- YAG (Y3Al5O12) (space group #230), arsenic interstitial: DD-RSH-CAM (remark: the guest may have taken a host atom's site; this charge state isn't settled) distance from the As atom to its nearest neighbour, Al (charge -3) 2.27 Å
- InAl7N8 (space group #8), arsenic incorporated on the nitrogen sublattice, atomically ordered alloy, substitution at the 2a Wyckoff site, 4 neighbouring Al atoms, average site–Al distance 1.94 Å: HSE distance from the As atom to its nearest neighbour, Al (charge 0) 2.29 Å, displacement of the As atom from the lattice site (charge 0) 0.10 Å
- ScAl7N8 (space group #8), arsenic incorporated on the nitrogen sublattice, atomically ordered alloy, substitution at the 2a Wyckoff site, 4 neighbouring Al atoms, average site–Al distance 1.94 Å: HSE distance from the As atom to its nearest neighbour, Al (charge 0) 2.29 Å, displacement of the As atom from the lattice site (charge 0) 0.07 Å